DFT results

Crystal & Case & Method & Remark & Result \\
\hline
amorphous phase of SiO2 & reaction Si-O + HF → Si-F + H-O of one molecule with one Si-O bond, single site chosen for a low-energy product: bond length 1.65 Å, Si under attack with 4 O neighbors, departing O with 2 Si neighbors and a bond angle of 157° & transition-state theory on r²SCAN+rVV10 & not checked against measurements; a learned potential made the glass; no tunnelling or back reaction & log10 of the pre-exponential factor in s⁻¹ at 900 °C, including the zero-point contribution 12.4 \\
gas-phase reaction [AlMe2(OMe)]2 → 2 AlMe2(OMe) & - & ωB97M-V//PBE0-D3(BJ) & not checked against measurements & enthalpy of dissociation at 298 K 242.4 kJ mol⁻¹; Gibbs free energy of reaction at 298 K and 1 bar 182 kJ mol⁻¹; Gibbs free energy of reaction at 500 K and 1 bar 139 kJ mol⁻¹; Gibbs free energy of reaction at 700 K and 1 bar 98 kJ mol⁻¹ \\
β-silicon carbide & Er_Si center, charge state -1, free-carrier scattering neglected & PBEsol (partly with r²SCAN force constants) + T-matrix and Boltzmann transport & the same calculation in r2SCAN missed its lab check on dopants that give free carriers; the defect's scattering is probably a little low; rough, as it's largely extrapolated to long waves; from a small supercell, whose images affect the defect strongly & lattice thermal conductivity (LTC) with 1 × 10^21 defects/cm^3 at T = 300 K 42.8 W m-1 K-1 \\
hydrogen-passivated Si(111) surface with one H per outermost Si atom & O atom (in H2O4Ru; bonded to H and Ru, and to Si of the surface; one of 2 alike) of reacted RuO4 (split into Ru (on Si), 2 × OH (with H from the slab, on Si) and 2 × O (on Si)), coverage 0.87 × 10¹⁴ cm⁻² & HSE06 ΔSCF on r²SCAN+rVV10 geometries & its lab check passed, but had no case like this; other products may be lower & O 1s binding energy (referenced to the vacuum level of the adsorbate-free surface, calibrated to one measured line) 537.40 eV \\
amorphous indium gallium zinc oxide (In:Ga:Zn = 5:1:6 in atomic ratio) with interstitial oxygen & at a site where it rests at charge 0 as a peroxide ion, with O bonded to In at 2.20 Å, In at 2.28 Å, In at 2.55 Å, and O bonded to In at 2.23 Å, In at 2.28 Å, Zn at 2.40 Å & DD-PBE0 & a learned potential made the glass; not checked against measurements, and a related check on crystals missed; a single hole may be bound too weakly; one site in one model; includes a lasting rearrangement of the glass & transition level ε(-1/-2) measured down from the CBM 1.78 eV; transition level ε(-1/-2) measured from the VBM 1.19 eV \\
amorphous MoO3 with 4.1 OH per nm² (a model of molybdenum's native oxide) & reaction MoF6 → MoF5* + F* (with one of the surface's OH pulled off it and onto the Mo, so that the unit has no bond to the surface), 1.46 nm² cell & HSE06-D3(BJ)//r²SCAN+rVV10 & r2SCAN+rVV10 missed its lab check on barriers; from a constrained structure, not a true saddle; one patch of a glass that a learned potential made & activation barrier relative to the adsorbed state 0.26 eV; energy of the transition state with respect to the separated reactants 0.23 eV \\
t-Hf0.5Zr0.5O2 (space group P42/nmc) co-doped with 3.12% La and 3.12% Ga on cation sites plus 1.56% compensating V_O per O site & zero external stress, random alloy modelled by one Hf15Zr15LaGaO63 SQS & DFT (r2SCAN) & the same calculation in r2SCAN+rVV10 missed its lab check; the tetragonal cell is distorted, and is tetragonal only on average; the cell is held, and may deform if free; linear only in small fields & mean strain-clamped static permittivity, electronic plus ionic 47.2; lowest principal low-frequency permittivity at constant strain, electronic plus ionic 19.8; median principal value of the static relative permittivity tensor, constant strain 46.3; highest principal static k value at fixed strain 75.4 \\
tetragonal (P42/nmc) HfO2 co-doped with 3.12 at.% Gd and 3.12 at.% Nb (cation basis) & zero external stress, random alloy modelled by one Hf30GdNbO64 SQS & DFT (PBEsol) & the same calculation in r2SCAN+rVV10 missed its lab check & energy difference from the polar Pca2_1 phase, E − E(Pca2_1) 62.8 meV per formula unit \\